DFT results

Task: estimate the rev-vdW-DF2 result for Al(Me-amd)(C2H5)2 adsorption on the Al/Co-terminated (110) surface of CoAl (Me-amd: N,N'-dimethylacetamidinate).
Answer: Al-N bond length within the adsorbate 2.18 Å and longest C-N bond length within the adsorbate 1.48 Å

Q: What does rev-vdW-DF2 give for Al(N(CH3)2)(acac) adsorbed on Al/Rh-terminated RhAl(110) (acac: acetylacetonate)?
A: The Al-N bond length within the adsorbate is 1.93 Å and the C-N bond length within the adsorbate is 1.48 Å.